Simulation summary

(100) orthorhombic HfCoGe surface (Pnma, No. 62), 12.8-Å-thick slab / r²SCAN / electron work function: 4.8 eV
MoVS3Se (Cm), sheet, 2 layers / vdW-DF3-opt1 (remark: doubtful) / electron work function: 6.2 eV
(100) orthorhombic VPd2 surface (Immm, No. 71), 9.4-Å-thick slab / HSE06 / electron work function: 4.2 eV
Hf3Si2 (P4/mbm), (100) surface, 7.0 Å film / HSE06 / electron work function: 3.9 eV